First-principles data

At the r2SCAN level, Ag2Au5 in C2/c shows a mean atomic volume of 17 A^3/atom.
According to r2SCAN, Al4Ba3Pd4 in Cmcm has a mean atomic volume of 24 A^3/atom.
According to r2SCAN+U+rVV10, Cl8Cu2RuTl in P-1 has a mean atomic volume of 24 A^3/atom.
According to r2SCAN, AuCuZn3 in Cmcm has a mean atomic volume of 14 A^3/atom.
At the r2SCAN+rVV10 level, As3K2 in Fmmm shows a mean atomic volume of 31 A^3/atom.
At the r2SCAN+U level, CuHgO4Pd in Imma shows a mean atomic volume of 12 A^3/atom.
At the r2SCAN+U level, KO8S2V in R-3 shows a mean atomic volume of 13 A^3/atom.
At the r2SCAN level, O5PPdSr in C2/c shows a mean atomic volume of 13 A^3/atom.
According to r2SCAN+rVV10, CsSiTe3 in Cc has a mean atomic volume of 38 A^3/atom.
At the r2SCAN+U+rVV10 level, Br2Cl6Pb3V in C2/m shows a mean atomic volume of 30 A^3/atom.
According to r2SCAN+rVV10, As3Se4TeY8 in R-3m has a mean atomic volume of 25 A^3/atom.
At the r2SCAN level, MgCu2Ag in Pmmn shows a mean atomic volume of 14 A^3/atom.
According to r2SCAN, CoGeV in Pnma has a mean atomic volume of 13 A^3/atom.
At the r2SCAN+rVV10 level, SnSr2Te4 in Ama2 shows a mean atomic volume of 37 A^3/atom.
According to r2SCAN, AuNiRhZr in Pmmm has a mean atomic volume of 15 A^3/atom.
At the r2SCAN level, Al2Ge4Y3 in C2/m shows a mean atomic volume of 22 A^3/atom.
At the r2SCAN level, IrMnZn2 in I4/mmm shows a mean atomic volume of 14 A^3/atom.
At the r2SCAN level, Ca2Rh5ScSi2 in P4/mbm shows a mean atomic volume of 17 A^3/atom.
According to r2SCAN, Li2Rb2S4Zr in C2/m has a mean atomic volume of 23 A^3/atom.
At the r2SCAN level, C2Na2O6Sr in R-3 shows a mean atomic volume of 13 A^3/atom.
At the r2SCAN level, Ag10GaIn6 in P-31m shows a mean atomic volume of 20 A^3/atom.
According to r2SCAN, LiS6Te2Tl3 in C2/m has a mean atomic volume of 25 A^3/atom.
At the r2SCAN level, BaIn2SnZn in I4mm shows a mean atomic volume of 28 A^3/atom.
According to r2SCAN+rVV10, F3InSn in P21/m has a mean atomic volume of 18 A^3/atom.